Ir(CH$_{2}$CHCH$_{2}$)(CO)$_{2}$* → Ir(CH$_{2}$CHCH$_{2}$)(CO)* + CO* on Ir(111) by harmonic transition-state theory on rev-vdW-DF2 (remark: this method missed its lab check on barriers) => log10 of the forward rate constant in s⁻¹ (200 °C) 10.2, log10 of the forward rate constant in s⁻¹ (300 °C) 10.7, log10 of the forward rate constant in s⁻¹ (400 °C) 11.1, log10 of the backward rate constant in s⁻¹ (300 °C, per site at unit coverages) 7.5
TiN (titanium mononitride) (Fm$\bar{3}$m, no. 225), neutral vacant N site (Va$_\text{N}$), referenced to elemental N by PBEsol on rescaled r2SCAN geometries (remark: not checked against measurements) => formation energy 2.83 eV
amorphous indium gallium zinc oxide with an atomic ratio of In:Ga:Zn = 1:3:6, Ga atom (bonded to 4 O; 3.95 Å from the defect) at an O vacancy holding two H (charge +2; as one H on metal and a hydroxyl; the missing O was bonded to 1 In, 1 Ga and 1 Zn; nearest metals Ga at 2.1 Å, Zn at 2.5 Å, In at 2.7 Å, Zn at 3.3 Å and Ga at 3.5 Å) by LAK on r2SCAN geometries (remark: such values missed their lab check; a learned potential made the glass) => quadrupole coupling C_Q of ⁷¹Ga 22.3 MHz
CoAl (cobalt monoaluminide) (Pm$\bar{3}$m, no. 221), suspended 1.06 nm diameter [111]-oriented nanowire, longitudinal transport at 300 K, one 38-atom Al$_{19}$Co$_{19}$ unit per period by RPBE on rescaled PBEsol geometries (remark: not checked against measurements) => ballistic conductance 6.79 G₀, ballistic conductance per cross-sectional area 0.582 ×10¹⁵ S/m², ratio to the bulk's ballistic conductance per area 1.38, ratio to the bulk's conductivity (at the same constant relaxation time) 0.767, share of the ballistic conductance in the majority spin channel 34 %